1. clean (010)-oriented NiSi surface (Pnma convention, b shorter than a and c), F atom (bonded to Si of the surface; one of 3 alike) of reacted SF6 (split into F3S (on Ni) and 3 × F (on Si)), adsorbed at an areal density of 0.89/nm²: r²SCAN ΔSCF on r²SCAN+rVV10 geometries (remark: its lab check passed, but had no case like this; the thin slab distorts; the surface is metastable, as it has a lower form; other products may be lower) EB(F 1s) (EF = 0, calibrated to one experimental line) 685.05 eV
2. amorphous Al₂O₃ surface at a coverage of 7.2 F atoms per nm², Zr atom (bonded to 4 Cl, and to F and O of the surface) of intact adsorbed ZrCl4, adsorbed at an areal density of 0.90/nm²: HSE06 ΔSCF on r²SCAN+rVV10 geometries (remark: not checked against measurements; one small patch, and a learned potential made the glass; the surface is metastable, as it has a lower form; a bond of the surface opens; less sure for a transition metal in a compound) Zr 3d5/2 binding energy shift relative to Zr bonded to 4 Cl in gas-phase ZrCl₄ -0.48 eV
3. the gas-phase reaction Hf(OMe)3(OiPr) → Hf(OH)(OMe)3 + propene: CCSD(T)//PBE0-D3(BJ) (remark: not checked against measurements) ΔH^‡(298 K), single step 272.9 kJ/mol
4. bare TiN(100), reaction SiH3(nBu) → SiH2(nBu)* + H* (SiH3(nBu) = butylsilane), 1.16 nm² cell: r²SCAN+rVV10 (remark: not checked against measurements) reaction energy from the separated reactants to the adsorbed products -0.65 eV
5. In-Ga-Zn oxide (amorphous, 2:1:3 metal atomic ratio), O atom (neighbours Zn at 1.94 Å (which has 4 O), In at 2.15 Å (5 O), Zn at 2.16 Å (5 O), In at 2.24 Å (5 O); 3.34 Å from the defect) at an O vacancy holding one H (charge +1; as H on metal; the missing O was bonded to 1 In and 2 Zn; nearest metals Zn at 2.0 Å, Zn at 2.2 Å, In at 2.5 Å, Zn at 3.0 Å and In at 3.1 Å): HSE06 ΔSCF on r²SCAN geometries (remark: not checked against measurements; a learned potential made the glass; without the cell's charged background, about 0.2 eV higher per unit of positive charge) ΔBE(O 1s) relative to the O mean in the defect-free film -0.31 eV
6. otherwise H-covered Si(001)-2×1, with one P atom in the nearest like top site that isn't bonded to the site, reaction SiH2Cl2(g) → SiH2Cl* + Cl* (dissociative adsorption) at the two atoms of one dimer (bare Si and bare Si), no H on P, 2.36 nm² cell: r²SCAN+rVV10 (remark: not checked against measurements) pre-reaction adsorption energy, negative when bound -0.40 eV, overall reaction energy, from the separated reactants to the product -2.41 eV
7. cubic AlAs [F4̄3m, #216], Zn on Al's site at the intrinsic stacking fault on (111), in the q = -1 charge state: r²SCAN (remark: not checked against measurements) dopant segregation energy at the site closest to the fault plane, taken from the side of the polar fault with the lower dopant energy, negative values meaning segregation is favored 0.032 eV, dopant segregation energy at the most favorable site near the fault, taken from the side of the polar fault with the lower dopant energy, negative values meaning segregation is favored 0.003 eV
8. bixbyite In₂O₃ [Ia3̄, #206], substitutional Na impurity at the In site, charge -1, spin 1/2, on the In site with 6 O at a mean 2.18 Å, about C1 symmetry, nucleus: O with 4 In at 2.17 to 2.24 Å, 2.68 Å from the atom with the most spin: r²SCAN on HSE06 geometries (remark: this charge is never the stable one; in a test radical the isotropic part was over 25% off the all-electron value) ¹⁷O hyperfine coupling (Axx + Ayy + Azz)/3 -7.38 MHz, uniaxial hyperfine constant b of the oxygen-17 nucleus (A∥ = a + 2b) -13.6 MHz
9. β-Ga2O3 [C2/m], interstitial C, charge +2, atom: Ga with 3 O at 1.81 to 1.85 Å and 1 C at 1.96 Å, 2.0 Å from the defect: r²SCAN QTAIM atomic charge of Ga in the ground state 1.80 e, Ga Bader charge variation ΔQ with respect to the perfect lattice -0.11 e
10. wurtzite Al0.75Sc0.25N with Be on 6.25% of the cation sites and compensating vacancies on 2.08% of the N sites, stress-free, one quasi-random Al33Sc12Be3N47 cell: r²SCAN+rVV10 volume per cation site 22.37 Å^3, axial ratio c/a 1.556, average internal structural parameter u 0.3904
11. bare amorphous InGaZnO4, O atom (bonded to C; one of 5 alike) of intact adsorbed Mo(CO)6, coverage 0.86 per nm²: r²SCAN ΔSCF on r²SCAN+rVV10 geometries (remark: its lab check passed, but had no case like this; one small patch, and a learned potential made the glass) oxygen 1s ionisation energy referred to the adsorbate-free surface's vacuum level after calibration against a single measured line 539.66 eV, ΔEB(O 1s) relative to the substrate line 3.62 eV, O 1s initial-state shift vs. the substrate line 2.82 eV, final-state component of the O 1s CLS (referenced to the substrate line) 0.80 eV
12. monoclinic ZrO₂, pair made of an interstitial F atom and an interstitial H atom, C1 geometry, q = 0: RPBE at r²SCAN's lattice (remark: the structure may be metastable in r2SCAN) hydrogen–oxygen bond distance in the defect center 0.976 Å, d(H···O) from the defect H to the closest acceptor it faces 1.886 Å, minimum F-Zr bond distance at the defect site 2.149 Å
13. gas-phase reaction SeH(SMe) → Se + MeSH: transition-state theory on r²SCAN-D4//PBE0-D3(BJ) (remark: not checked against measurements; the saddle lies below the separated products; the products need a change of spin) log10 of the HPL rate constant k∞ in s⁻¹ at 200 °C -5.7, log10 of the HPL rate constant k∞ in s⁻¹ at 300 °C -2.0, log10 of the HPL rate constant k∞ in s⁻¹ at 400 °C 0.6
14. gaseous SbF2: PBE0-D3(BJ) Sb-F internuclear separation (center-ligand) 1.904 Å, IAO charge on the central Sb 1.16 e, Bader charge of the central Sb atom 1.43 e
15. CHNH₂* → CNH₂* + H* on Al/Ni-terminated NiAl(110): harmonic transition-state theory on RPBE//rev-vdW-DF2 base-10 logarithm of the forward reaction rate constant in s⁻¹ at 200 °C 7.0, base-10 logarithm of the forward reaction rate constant in s⁻¹ at 300 °C 8.4, base-10 logarithm of the forward reaction rate constant in s⁻¹ at 400 °C 9.3, log10(k_rev/s⁻¹) at 300 °C, per site at unit coverages 6.6
16. amorphous In-Ga-Zn oxide (In:Ga:Zn = 10:1:1), In atom (bonded to 5 O; to 6 O without the defect; 2.35 Å from the defect) at an O vacancy holding one H (charge +1; as H on metal; the missing O was bonded to 3 In; nearest metals In at 2.1 Å, In at 2.2 Å, In at 2.3 Å, In at 3.5 Å and In at 3.8 Å): r²SCAN (remark: not checked against measurements; a learned potential made the glass; without the cell's charged background, about 0.2 eV higher per unit of positive charge; with the core hole its sign may differ) ΔEB(In 1s, initial state) with respect to the pristine-film In average -0.19 eV, initial-state In 1s core-level binding energy shift relative to the same atom in the defect-free structure 0.54 eV
17. clean Cu₂O(111) with adsorbed CO₂, undissociated, 0.81 molecules/nm²: r²SCAN+rVV10 (remark: distant slab atoms move, so it may depend on the cell's size; the surface is metastable, as it has a lower form) E_def(surface) 0.12 eV, distortion energy of the adsorbate, E_dist,ads 0.01 eV, E_int between the deformed adsorbate and surface -0.51 eV, nonlocal dispersion contribution to the adsorption energy -0.16 eV, change in zero-point vibrational energy on adsorption 0.01 eV, highest harmonic ν̃ of the adsorbate 2385 cm^-1
18. clean c-TaN(100) with a distorted structure, surface Ta atom (bonded to H and 5 N; 0.5 Å below the adsorbate-free surface's top heavy atom; one of 3 alike) beside reacted trisilylamine (split into SiH2 (on N and Ta), 3 × H (on Ta) and H4NSi2 (on N and Ta)), adsorbed at an areal density of 0.65/nm²: PBEsol ΔSCF on r²SCAN+rVV10 geometries (remark: its lab check passed, but had no case like this; the thin slab distorts; the surface is metastable, as it has a lower form; the slab is probably too thin, so it may be 0.4 eV off; its calibration, in a metal, may not carry over; other products may be lower) EB(Ta 4f7/2) (EF = 0, calibrated to one experimental line) 23.44 eV
19. CoSi2 [Fm-3m], free-standing 0.44 nm thick (100) film, 3 atomic layers, both faces Si-terminated, 300 K, current along [001]: r²SCAN (remark: not checked against measurements) width-normalized ballistic conductance at ΔEF = -0.2 eV 7.81 G₀/nm, width-normalized ballistic conductance at ΔEF = -0.1 eV 7.59 G₀/nm, width-normalized ballistic conductance at ΔEF = +0.1 eV 8.15 G₀/nm, width-normalized ballistic conductance at ΔEF = +0.2 eV 8.10 G₀/nm
20. wurtzite GaN alloyed with B at 8.33% of the cation sites, (0001) film, εxx = εyy = +3%, single SQS cell (Ga₄₄B₄N₄₈), lowest unconstrained switching pathway found, 48 f.u. switched: HSE06 on r²SCAN+rVV10 geometries calculated E_gap (at the transition state) 3.03 eV
21. In-Ga-Zn oxide (amorphous, 2:1:1 metal atomic ratio), In atom (with a share of the trapped electrons; neighbours O at 2.17, 2.18 and 2.44 Å; H at 2.10 Å; nearest metal In at 3.03 Å; 1.89 Å from the defect) at an O vacancy holding one H (charge -1; as H on metal; the missing O was bonded to 2 In and 1 Ga; nearest metals In at 1.9 Å, Ga at 2.1 Å, In at 2.3 Å, Zn at 2.7 Å and Zn at 3.2 Å): r²SCAN (remark: such values missed their lab check, which had only other elements; a learned potential made the glass; it may ionize in a larger cell; metals trap two of the electrons, and in HSE06 such forms are almost never as stable as charge +1; the sign means little, as η is near 1) ¹¹⁵In quadrupolar coupling constant C_Q 253 MHz, electric-field-gradient (EFG) asymmetry η 0.97
22. V_O near the GeO₂/Ge(001) interface, 0.6 Å into the amorphous GeO2 from interface 1, total charge 0, reaction: Ge-Ge + H2 → Ge-H + H-Ge: HSE06 + transition-state theory with a kT/h prefactor (remark: one path at one site in one model; the bonds that change differ from those named; may include a change elsewhere in the stack; not checked against measurements) log10 of the zero-point-energy-corrected forward reaction frequency in Hz (s⁻¹) at 125 °C -0.3, log10 of the zero-point-energy-corrected forward reaction frequency in Hz (s⁻¹) at 400 °C 5.3, log10(k_rev/s⁻¹) with zero-point energy correction at 125 °C -9.8, log10(k_rev/s⁻¹) with zero-point energy correction at 400 °C -0.3
23. fluorine incorporated in place of oxygen in an amorphous In-Ga-O network (In-to-Ga ratio of 1 to 1), averaged across sites: HSE06 (relaxed in HSE06) (remark: a learned potential made the glass; not checked against measurements; some sites trap no further electrons; some of its traps are shallow in r2SCAN, and may ionise in a larger cell) Ec − ε(+1/-1) -0.73 eV
24. zinc-blende SiGe [F-43m], Tc on Si's site, an ordered alloy, net spin 2 μB at charge +1 and 1 μB at charge 0: DD-r²SCAN mass-weighted atomic displacement between the relaxed +1 and 0 charge states 0.95 amu^½ Å, maximum ionic displacement between the +1 and 0 charge states 0.04 Å